formula, symmetry, system, theory, remark, result
triclinic Au3 O6 Y1, P-1, in the ScAu3O6 lattice, r²SCAN, -, mean nearest-neighbour distance 1.989 Å; mean bond length between the Y site and its 6 nearest neighbours 2.225 Å
Ti3Ir2NiPb2Si, Amm2, on the lattice of Ti3Ir2NiGa2Si, r²SCAN, -, mean nearest-neighbour distance 2.451 Å; mean bond length between the Pb site and its 12 nearest neighbours 2.806 Å
tetragonal P1 S1 Sb1, P4/nmm, in the SbPSe lattice, r²SCAN+D3(BJ), -, mean nearest-neighbour distance 2.685 Å; mean bond length between the S site and its 4 nearest neighbours 2.750 Å
tetragonal Al1 Ga1 Ir2 Mn2 Ti2, P-4m2, in the Ti2Mn2Co2GaAl lattice, PBEsol, -, mean nearest-neighbour distance 2.499 Å; mean bond length between the Ir site and its 8 nearest neighbours 2.504 Å
monoclinic N5 Ti1 Zr4, C2/m, in the Zr4TiO5 lattice, r²SCAN, -, mean nearest-neighbour distance 2.119 Å; average first-shell bond length around the N site 2.202 Å
tetragonal Pb1 S2 Zn1, P4/mmm, in the PbZnSe2 lattice, r²SCAN, -, mean nearest-neighbour distance 2.893 Å; mean bond length between the S site and its 6 nearest neighbours 2.906 Å
V2Ta4C3N3, P3m1, on the lattice of V2W4C3N3, r²SCAN, -, mean nearest-neighbour distance 2.136 Å; mean bond length between the Ta site and its 6 nearest neighbours 2.192 Å
orthorhombic Fe3 Sn3 V2, Pmmm, in the Mn2Fe3Sn3 lattice, PBEsol, -, mean nearest-neighbour distance 2.644 Å; mean bond length between the V site and its 12 nearest neighbours 2.750 Å
tetragonal Co2 Ge2 U1, I4/mmm, "+2.4% (001) biaxial strain, out-of-plane dimension fixed", PBEsol, -, mean nearest-neighbour distance 2.493 Å; d_min(Ge–first shell) 2.334 Å; longest center-to-vertex distance in the Ge coordination polyhedron 2.507 Å
tetragonal Ce1 Co1 Sb2, P4/nmm, 90° spin spiral, PBEsol, -, mean nearest-neighbour distance 2.803 Å
orthorhombic Ag1 Co1 Ru1, Pmm2, in the RuIrCo lattice, r²SCAN, -, mean nearest-neighbour distance 2.564 Å; mean bond length between the Ag site and its 12 nearest neighbours 2.657 Å
trigonal Pt2 Se7 Te1 Zr2, P3m1, strained +2.4% in shear between [1-100] and [11-20], r²SCAN+D3(BJ), -, mean nearest-neighbour distance 2.612 Å; d_min(Te–first shell) 2.608 Å; longest center-to-vertex distance in the Te coordination polyhedron 2.618 Å
orthorhombic Bi1 Cu1, Pmma, "+2% (001) biaxial strain, out-of-plane dimension fixed", r²SCAN+D3(BJ), -, mean nearest-neighbour distance 2.659 Å; d_min(Cu–first shell) 2.591 Å; longest center-to-vertex distance in the Cu coordination polyhedron 3.223 Å
orthorhombic S1 Se3 V2, Pmn21, in the Sn2SSe3 lattice, r²SCAN+rVV10, -, mean nearest-neighbour distance 2.424 Å; mean bond length between the V site and its 6 nearest neighbours 2.550 Å
tetragonal Cu2 In1 Na1 Se4 Ti1, P-42m, in the Cu2AgInTiSe4 lattice, HSE06, -, mean nearest-neighbour distance 2.517 Å; mean bond length between the Na site and its 4 nearest neighbours 2.823 Å
LaVGeN, P4/nmm, on the lattice of LaNiGeN, r²SCAN, -, mean nearest-neighbour distance 2.106 Å; mean bond length between the V site and its 4 nearest neighbours 2.446 Å
tetragonal Ga1 Mg4 Pb5, P4/mmm, in the Mg4GaSn5 lattice, r²SCAN, -, mean nearest-neighbour distance 3.154 Å; mean bond length between the Pb site and its 12 nearest neighbours 3.217 Å
tetragonal Al5 Cu1 Ti4, P4/mmm, strained +0.75% in shear between [001] and [110], r²SCAN, -, mean nearest-neighbour distance 2.737 Å; d_min(Al–first shell) 2.556 Å; longest center-to-vertex distance in the Al coordination polyhedron 2.861 Å
Au, Im-3m, -, r²SCAN, doubtful, mean nearest-neighbour distance 2.838 Å; mean bond length between the Au site and its 8 nearest neighbours 2.838 Å
tetragonal C1 In5 N4, I4/m, "+2.25% (110) biaxial strain, out-of-plane dimension fixed", r²SCAN, -, mean nearest-neighbour distance 2.341 Å; d_min(C–first shell) 2.366 Å; longest center-to-vertex distance in the C coordination polyhedron 2.396 Å
rhombohedral Ge3 Nb2 V2, R-3m, in the Ti2Nb2Ge3 lattice, r²SCAN, -, mean nearest-neighbour distance 2.595 Å; mean bond length between the V site and its 6 nearest neighbours 2.616 Å
tetragonal Al3 Ir2 Nb1, P4/mmm, in the NbNi2Al3 lattice, r²SCAN, -, mean nearest-neighbour distance 2.555 Å; mean bond length between the Ir site and its 8 nearest neighbours 2.520 Å
rhombohedral As1 B1 Ga4 N4, R3m, in the Al4BN4As lattice, r²SCAN+rVV10, -, mean nearest-neighbour distance 1.873 Å; average first-shell bond length around the Ga site 1.880 Å
monoclinic Rb2 S4 Sr1 Zn2, C2/m, in the Cs2SrZn2S4 lattice, PBEsol, -, mean nearest-neighbour distance 2.614 Å; mean bond length between the Rb site and its 14 nearest neighbours 3.747 Å
MgTe, I-4m2, on the lattice of MnTe, r²SCAN, -, mean nearest-neighbour distance 2.733 Å; mean bond length between the Mg site and its 4 nearest neighbours 2.733 Å
monoclinic Al2 As3 N3 P2, Cm, in the In3Al2N3P2 lattice, r²SCAN, -, mean nearest-neighbour distance 2.008 Å; mean bond length between the As site and its 4 nearest neighbours 2.375 Å
tetragonal Co1 Ni2 Pt1 Si4, I4mm, in the CoPtNi2Al4 lattice, PBEsol, -, mean nearest-neighbour distance 2.416 Å; average first-shell bond length around the Si site 2.670 Å
monoclinic Ge1 Sn1, C2/m, "-3.6% (010) biaxial strain, out-of-plane dimension fixed", r²SCAN, -, mean nearest-neighbour distance 2.681 Å; d_min(Ge–first shell) 2.538 Å; longest center-to-vertex distance in the Ge coordination polyhedron 2.538 Å
rhombohedral O2 Pb1 V1, R-3m, collinear uudd ordering, PBEsol, -, mean nearest-neighbour distance 2.139 Å
monoclinic Cr1 N2 Zr1, C2/m, collinear up-up-down state, PBEsol, -, mean nearest-neighbour distance 2.079 Å
rhombohedral Mg3 Sn1 Y4, R-3m, "uniaxial ε_[11-20] = -2.4%, ε_⊥ = 0", r²SCAN, -, mean nearest-neighbour distance 3.193 Å; d_min(Sn–first shell) 3.213 Å; longest center-to-vertex distance in the Sn coordination polyhedron 3.263 Å
trigonal Ga1 Ni4 Sb1 Zr2, P-3m1, "uniaxial ε_[1-100] = +2%, ε_⊥ = 0", r²SCAN, -, mean nearest-neighbour distance 2.541 Å; d_min(Sb–first shell) 2.537 Å; longest center-to-vertex distance in the Sb coordination polyhedron 2.550 Å